Compound & Symmetry & Theory & Remark & Result & expt. \\
\hline
cubic NaI(110)/tetragonal GeO2(110) junction, fit 2 & - & r2SCAN+rVV10 with HSE06 band edges & - & VBM of NaI relative to GeO2 1.88 eV; CBM of NaI relative to GeO2 2.60 eV & - \\
tetragonal Y2InGe2(100) slab & No. 127 & r²SCAN & - & γ_surf 0.83 J/m^2 & - \\
cubic CaF2(111) grown on trigonal HfSe2(0001) & - & r2SCAN+rVV10 & - & work per unit area to separate the interface into two free surfaces 0.296 J/m^2; smallest cross-interface atomic separation 3.38 Å; interface dipole Δ 0.258 eV & - \\
cubic FeCo(110) grown on orthorhombic BaH2(100) & - & r2SCAN+rVV10 & this method failed a lab check: work of separation & work per unit area to separate the interface into two free surfaces 1.82 J/m^2 & - \\
cubic LiF(100) grown on orthorhombic Ca2GeO4(100) & - & r2SCAN+rVV10 & - & work per unit area to separate the interface into two free surfaces 0.673 J/m^2; smallest cross-interface atomic separation 1.90 Å; interface dipole Δ 0.828 eV & - \\
P42/mnm MgF2(101) on R-3m MgB9N(0001) & - & r2SCAN+rVV10 & - & work per unit area to separate the interface into two free surfaces 0.806 J/m^2; smallest cross-interface atomic separation 1.94 Å; interface dipole Δ 0.0291 eV & - \\
cubic AlP(100) grown on tetragonal Cu2ZnGeSe4(001) & - & r2SCAN+rVV10 & - & work per unit area to separate the interface into two free surfaces 1.79 J/m^2; smallest cross-interface atomic separation 2.24 Å; interface dipole Δ 1.29 eV & - \\
tetragonal Mo2B(001) grown on tetragonal ZnGeAs2(100) & - & r2SCAN+rVV10 & this method failed a lab check: work of separation & work per unit area to separate the interface into two free surfaces 3.07 J/m^2 & - \\
Y3BiTa2O12 & P2/c & GGA-PBEsol & - & K0 149 GPa & - \\
Ni2Si/InAs(100) contact & - & r2SCAN with HSE06 band edges & this method failed a lab check: a barrier's change between two contacts on one III–V crystal; this method failed a lab check: a barrier's change between two nitrides or other such compounds on Si or Ge & n-type Schottky barrier height -0.309 eV; p-type Schottky barrier height 0.558 eV & - \\
trigonal GeO2(10-11)/orthorhombic GaO2H(100) junction & - & r2SCAN+rVV10 with HSE06 band edges & - & VBM of GeO2 relative to GaO2H -0.731 eV; CBM of GeO2 relative to GaO2H -0.824 eV & - \\
trigonal Ti2O(01-11) grown on cubic HfN(100) & - & r2SCAN+rVV10 & - & work per unit area to separate the interface into two free surfaces 1.89 J/m^2; smallest cross-interface atomic separation 2.15 Å; junction contact potential 1.44 eV & - \\
trigonal MgI2(0001) grown on tetragonal K2HgO2(110) & - & r2SCAN+rVV10 & - & work per unit area to separate the interface into two free surfaces 0.213 J/m^2; smallest cross-interface atomic separation 3.58 Å; interface dipole Δ 0.0998 eV & - \\
Tb/BP(001) contact & - & r²SCAN & - & interfacial energy -2.32 J/m^2 & - \\
36H-carborundum & No. 156 & HSE & - & calculated band-gap energy 2.72 eV & SiC (6H, P63mc): band gap = 3.03 eV (300 K) \\
PdSi/Si(111) contact & - & r²SCAN & - & interfacial energy 0.998 J/m^2 & - \\